* CHCO adsorbed on Ru(10-11): rev-vdW-DF2 nearest surface Ru distance from adsorbate C 2.04 angstrom, nearest surface Ru distance from adsorbate O 2.17 angstrom, C-H bond length of the adsorbed species 1.10 angstrom, carbon–carbon bond length in the adsorbate 1.40 angstrom, C-O bond length of the adsorbed species 1.34 angstrom